Calculations on trigonal ScZr2N3 (#164) with r2SCAN yield a ρλ figure of merit along the worst transport axis of 14.5 ×10⁻¹⁶ Ω m².

Calculations on C8H13NO3S (P21) with r2SCAN+rVV10 yield a hole effective mass along c of 2.2 m_0 and a hole effective mass along b of 7.2 m_0.

With r2SCAN, we obtain for orthorhombic Ni5AlB2 (#71) an ε2^inter(0.5 eV) of 88, an ε2^inter(0.75 eV) of 51, an ε2^inter(1 eV) of 39, an ε2^inter(1.25 eV) of 30, an ε2^inter(1.5 eV) of 27 and an ε2^inter(2 eV) of 15.

Calculations on tetragonal Cs2PtI4 (#139) with r2SCAN + spin-orbit coupling yield a VB spin splitting of 0.00 meV, a linear-in-k valence-band spin-splitting parameter of 0.00 eV Å, a spin splitting of the conduction band of 0.00 meV and a conduction-band spin-splitting constant α of 0.00 eV Å.

With r2SCAN+rVV10, we obtain for triclinic C20H12Cd3N2O12 (#2) an energy spacing of the two uppermost valence bands of 0.02 eV.

With HSE06, we obtain for monoclinic Ba5Ru2O9(O2) (#15) a computed VBM–CBM gap of 2.72 eV.

With r2SCAN, we obtain for Ti4NbIn3 (I4/mmm) a bare intraband plasma frequency ħω_p of 1.98 eV, a lowest principal unscreened plasma frequency of 1.57 eV, a lowest plasmon excitation energy of 14.63 eV, a total solar absorptance of an opaque surface of 43 %, a T_vis of a 10 nm film of 19 % and a width of the hyperbolic frequency range of 0.00 eV.

Calculations on AgGa3Al6 (Cmc21) with r2SCAN yield an ε2^inter(0.5 eV) of 297, an ε2^inter(0.75 eV) of 177, an ε2^inter(1 eV) of 110, an ε2^inter(1.25 eV) of 72, an ε2^inter(1.5 eV) of 48 and an ε2^inter(2 eV) of 26.

With HSE06, we obtain for monoclinic PdPtSe4 (#12) a computed band gap including spin-orbit coupling of 0.00 eV.

Calculations on orthorhombic MnGaF5·2H2O (#74) with r2SCAN+U yield an electron DOS effective mass of 0.54 m_0, an effective density of states in the conduction band at room temperature of 9.9e+18 cm⁻³, an energy difference from the first conduction band to the next with the same spin of 1.82 eV, a m*_DOS,h of 32 m_0, a valence band effective density of states Nv at room temperature of 4.6e+21 cm⁻³ and a spacing between the uppermost valence band and the next one of like spin of 0.18 eV.

Calculations on monoclinic LaNiCu11 (#12) with r2SCAN yield a density of electronic states at εF of 0.36 per eV per atom.

Calculations on Nb4BC2 (Cmcm) with r2SCAN yield a second-order elastic constant C44 of 133 GPa, a second-order elastic constant C55 of 138 GPa and a second-order elastic constant C66 of 179 GPa.